Computed values

Calculations on a Ga atom (bonded to 4 O; 3.55 Å from the defect) at an O vacancy holding one H (charge +1; as H on metal; the missing O was bonded to 2 In, 1 Ga and 1 Zn; nearest metals Ga at 1.7 Å, In at 2.4 Å, Zn at 2.6 Å, In at 2.8 Å and Zn at 3.2 Å) in glassy InGaZnO4 with r2SCAN (remark: not checked against measurements; a learned potential made the glass; without the cell's charged background, about 0.2 eV higher per unit of positive charge; with the core hole its sign may differ) yield an initial-state Ga 1s core-level binding energy shift relative to the Ga average in the defect-free film of -0.12 eV and a ΔEB(Ga 1s, initial state) with respect to the same site in the defect-free cell of -0.06 eV.